DFT results

PBE+D3(BJ) gives trigonal Mo2Se3Te (space group P3m1) (+1.2% (0001) biaxial strain) (remark: without LO-TO splitting) a maximum zone-center phonon frequency (no LO-TO splitting) of 339 cm^-1.

PET-OMat-S (machine-learned potential) gives ZrTaCu2 (space group Pmma) (remark: without LO-TO splitting) a maximum zone-center phonon frequency (no LO-TO splitting) of 260 cm^-1.